DFT results

high quartz (SiO2) by non-SCC DFTB (tight binding) -> energy per atom referenced to the C2/c structure 0.12 meV per atom